Q: What does PET-OMAD-S (machine-learned potential) give for TaPbS2 (11-20) (space group P6_3/mmc, no. 194) (6.8 Å slab)?
A: The surface energy is 1.08 J/m2.